Relaxed structures from a DFT study of the reaction SiH3Cl* → SiH3* + Cl* on Si-terminated TaSi2(10-12) precovered with 9.2 Cl per nm²

They can include metastable forms and reference structures, such as a clean host or a free molecule. Learned potentials proposed many of the starting structures, and made any amorphous part.

A slab (Cl14Si60Ta27), relaxed in rev-vdW-DF2 with the first 45 atoms held:
101
Lattice="14.3049 0 0 -4.6427 10.6756 0 0 0 27.5" pbc="T T F"
Si 10.787 1.638 6
Si 6.519 2.264 6.038
Si -0.298 5.197 6
Si 9.74 5.822 6.038
Si 2.923 8.755 6
Si -1.344 9.381 6.038
Si 13.721 0.529 6.488
Si 2.636 4.087 6.488
Si 5.857 7.646 6.488
Ta 8.317 0.564 6.88
Si 4.068 1.101 6.86
Ta 11.538 4.123 6.88
Si 7.289 4.66 6.86
Ta 0.454 7.681 6.88
Si 10.509 8.218 6.86
Ta 0.257 3.004 7.31
Ta 3.478 6.563 7.31
Ta 6.698 10.121 7.31
Ta 1.67 0.107 7.74
Ta 4.891 3.665 7.74
Ta 8.112 7.224 7.74
Si 9.069 3.049 7.759
Si -2.015 6.607 7.759
Si 1.205 10.166 7.759
Si 12.182 1.921 8.132
Si 1.098 5.48 8.132
Si 4.319 9.038 8.132
Si 6.761 2.045 8.581
Si 2.493 2.671 8.62
Si 9.981 5.604 8.581
Si 5.714 6.229 8.62
Si -1.103 9.162 8.581
Si 8.935 9.788 8.62
Si 9.695 0.936 9.069
Si -1.389 4.494 9.069
Si 1.831 8.053 9.069
Si 0.042 1.508 9.442
Si 3.263 5.067 9.442
Si 6.483 8.625 9.442
Ta 4.291 0.971 9.461
Ta 7.512 4.53 9.461
Ta 10.733 8.088 9.461
Ta 10.536 3.411 9.891
Ta -0.548 6.97 9.891
Ta 2.672 10.528 9.891
Ta 0.858 4.067 10.241
Ta 11.962 0.51 10.3
Si 5.042 3.472 10.291
Si 8.267 7.006 10.324
Ta 4.091 7.602 10.287
Si -2.794 10.575 10.345
Si 8.17 2.313 10.685
Si 11.386 5.87 10.684
Si 0.297 9.432 10.686
Si 2.728 2.489 11.099
Si 9.145 9.547 11.208
Si 4.91 10.233 11.247
Si 12.789 3.084 11.291
Si 5.916 6.022 11.269
Si 1.685 6.641 11.252
Si 5.653 1.366 11.681
Si 8.886 4.909 11.71
Si -2.167 8.484 11.769
Ta 3.515 4.954 11.942
Ta 6.727 8.534 11.987
Ta 0.317 1.393 12.078
Si 10.35 1.965 12.105
Si -0.799 5.477 12.132
Si 2.464 9.052 12.112
Ta 6.509 3.768 12.376
Ta 9.785 7.32 12.383
Ta 3.26 0.33 12.511
Ta 7.894 0.871 12.844
Si 1.142 4.371 12.824
Ta 11.117 4.44 12.841
Si 12.054 0.467 12.88
Ta 0.093 7.984 12.866
Si 4.394 7.997 12.869
Si 4.2 2.764 13.173
Si 7.428 6.339 13.239
Si -3.72 9.83 13.208
Si 0.9 10.329 13.432
Si 8.751 3.182 13.48
Si -2.244 6.708 13.704
Si 1.91 2.414 13.917
Cl 3.877 6.268 14.124
Si 13.502 1.618 14.334
Si 6.302 9.368 14.293
Cl 9.523 8.537 14.66
Cl 9.379 0.14 14.83
Cl 5.517 3.465 14.835
Cl 12.691 3.559 14.829
Cl -2.055 10.135 14.882
Cl 0.884 7.535 15.038
Cl 9.723 4.172 15.109
Cl 6.43 0.482 15.172
Cl 7.199 6.117 15.316
Cl -2.236 6.748 15.812
Cl 1.989 2.776 15.968
Cl 13.597 0.821 16.233
Cl 6.681 9.057 16.3
